formula; system; method; remark; projectile nearest-neighbour distance after 24.6 fs [angstrom]; projectile nearest-neighbour distance after 31.9 fs [angstrom]; projectile nearest-neighbour distance after 93 fs [angstrom]; projectile nearest-neighbour distance after 149.4 fs [angstrom]; projectile nearest-neighbour distance after 174.8 fs [angstrom]; projectile nearest-neighbour distance after 204.8 fs [angstrom]
pristine (100) facet of TiN; one impact of a neutral 50 eV Ar atom, normally incident, impact parameters 0.63 Å (N, at the top) and 1.49 Å (Ti, 0.2 Å below the top), 0 K, depth zero at the highest host atom, positive inward, negative outward; r2SCAN molecular dynamics; one trajectory, not a mean; 1.48; 1.85; 2.49; 2.41; 2.45; 4.00